r²SCAN gives tetragonal In6 Pd1 Y1 (P4/mmm, #123) a Re(ε) at 633 nm of -7.6 and an imaginary part of the dielectric constant at a wavelength of 633 nm of 35.
r²SCAN gives rhombohedral Ca1 Ga4 Ni2 Ru1 (R-3m, #166) a Re(ε) at 633 nm of -5.8 and an imaginary part of the dielectric constant at a wavelength of 633 nm of 19.
r²SCAN gives tetragonal Al2 Sc1 Zr9 (P4/mmm, #123) a Re(ε) at 633 nm of -5.2 and an imaginary part of the dielectric constant at a wavelength of 633 nm of 23.
r²SCAN gives orthorhombic Ni6 Y3 Zn5 (Immm, #71) a Re(ε) at 633 nm of -5.5 and an imaginary part of the dielectric constant at a wavelength of 633 nm of 18.
r²SCAN predicts that tetragonal Ca1 Cu2 Ga2 (I4/mmm, #139) has a Re(ε) at 633 nm of -10 and an imaginary part of the dielectric constant at a wavelength of 633 nm of 13.
r²SCAN predicts that tetragonal Nb5 Sb4 (I4/m, #87) has a Re(ε) at 633 nm of 3.9 and an imaginary part of the dielectric constant at a wavelength of 633 nm of 19.
r²SCAN gives orthorhombic Ca3 Tl5 (Cmcm, #63) a Re(ε) at 633 nm of -16 and an imaginary part of the dielectric constant at a wavelength of 633 nm of 15.
r²SCAN gives tetragonal Ca2 Ge3 P1 Pt4 (P-4m2, #115) a Re(ε) at 633 nm of -7.7 and an imaginary part of the dielectric constant at a wavelength of 633 nm of 13.
r²SCAN gives rhombohedral Ca2 La2 Rh3 (R-3m, #166) a Re(ε) at 633 nm of -4.6 and an imaginary part of the dielectric constant at a wavelength of 633 nm of 16.
r²SCAN gives LaY6In (P4/mmm) a Re(ε) at 633 nm of -4.4 and an imaginary part of the dielectric constant at a wavelength of 633 nm of 16.
r²SCAN predicts that Nb2PdSi2 (C2/m) has a Re(ε) at 633 nm of 3.5 and an imaginary part of the dielectric constant at a wavelength of 633 nm of 22.
r²SCAN gives RuIr6Zn (P4/mmm) a Re(ε) at 633 nm of -27 and an imaginary part of the dielectric constant at a wavelength of 633 nm of 47.
r²SCAN gives cubic iron digermanide (Fm-3m, #225) a Re(ε) at 633 nm of 0.19 and an imaginary part of the dielectric constant at a wavelength of 633 nm of 27.
r²SCAN gives orthorhombic Mg2 Pt4 Si3 (Cmce, #64) a Re(ε) at 633 nm of -6.3 and an imaginary part of the dielectric constant at a wavelength of 633 nm of 15.
r²SCAN predicts that SrPd6Al12 (R-3m) has a Re(ε) at 633 nm of 1.3 and an imaginary part of the dielectric constant at a wavelength of 633 nm of 29.
r²SCAN predicts that orthorhombic Ag1 Ga3 Ti2 (Imm2, #44) has a Re(ε) at 633 nm of 5.2 and an imaginary part of the dielectric constant at a wavelength of 633 nm of 17.
r²SCAN predicts that orthorhombic C1 Co2 P1 Sc1 (Cmcm, #63) has a Re(ε) at 633 nm of 2.5 and an imaginary part of the dielectric constant at a wavelength of 633 nm of 22.
r²SCAN gives tetragonal Mn1 V2 W1 (P4/mmm, #123) a Re(ε) at 633 nm of 0.83 and an imaginary part of the dielectric constant at a wavelength of 633 nm of 31.
r²SCAN gives tetragonal Ir1 Si3 Th1 (I4mm, #107) a Re(ε) at 633 nm of 10 and an imaginary part of the dielectric constant at a wavelength of 633 nm of 22.
r²SCAN gives eta-carbide W6Fe6C a Re(ε) at 633 nm of -2.5 and an imaginary part of the dielectric constant at a wavelength of 633 nm of 29.
r²SCAN gives Ca3LaZn8 (R3m) a Re(ε) at 633 nm of -17 and an imaginary part of the dielectric constant at a wavelength of 633 nm of 13.
r²SCAN gives orthorhombic Ag1 Mg1 Sc1 Sn1 (Pmmm, #47) a Re(ε) at 633 nm of 1.2 and an imaginary part of the dielectric constant at a wavelength of 633 nm of 19.
r2SCAN+rVV10 predicts that cubic Cu1 Te8 Zr4 (F-43m, #216) has a Re(ε) at 633 nm of 0.88 and an imaginary part of the dielectric constant at a wavelength of 633 nm of 9.1.
r²SCAN gives monoclinic Cu1 Ga2 Hf2 (C2/m, #12) a Re(ε) at 633 nm of -0.74 and an imaginary part of the dielectric constant at a wavelength of 633 nm of 16.